## lithium aluminum disulfide (LiAlS2) [R3m], (11-20) face, 11.3 Å film
PBE+D3 results
remark: doubtful: it includes the strain energy of another functional's geometry
γ_surf: 0.50 J/m2

## (010) Ta2Mo3 surface [Fmmm], 4.6 Å film
DFT-r2SCAN results
remark: doubtful: it includes the strain energy of another functional's geometry
γ_surf: 2.81 J/m2

## orthorhombic tridymite (silicon(IV) oxide) [C222_1], (110) face, 4.4 Å film
DFT-PBE results
γ_surf: 0.51 J/m2
measured: SiO2 (amorphous): mean surface energy = 0.27 J/m² (surface enthalpy)

## (11-20) Si2CGe surface [P3m1], 8.6 Å film
PET-OMat-S (machine-learned potential) results
γ_surf: 0.28 J/m2

## (110) InGa surface [Pm-3m], 10.0 Å film
DFT-r2SCAN results
γ_surf: 0.33 J/m2

## (11-20) CdHgS2 surface [R3m], 10.5 Å film
DFT-PBEsol results
remark: doubtful: it includes the strain energy of another functional's geometry
γ_surf: 0.33 J/m2

## K [Im-3m], (001) surface, 5.2 Å film
AM05 results
γ_surf: 0.12 J/m2
measured: K (bcc, Im-3m): mean surface energy = 0.149 J/m²

## (010) BiSb3Se2Te4 surface [Cm], 8.4 Å film
DFT-PBE results
γ_surf: 0.23 J/m2

## GaAl2As3 [P3m1], (11-20) surface, 10.1 Å film
SCAN results
remark: doubtful: it includes the strain energy of another functional's geometry
γ_surf: 0.83 J/m2

## (100) PtCuAl4 surface [I422], 6.1 Å film
SevenNet-0 (machine-learned potential) results
γ_surf: 1.09 J/m2

## MgZrN2 [R-3m], (11-20) surface, 4.8 Å film
PET-OMat-S (machine-learned potential) results
γ_surf: 2.66 J/m2

## iron tetraboride (FeB4) [Pnnm], (010) face, 5.3 Å film
DFT-r2SCAN results
remark: doubtful: it includes the strain energy of another functional's geometry
γ_surf: 3.96 J/m2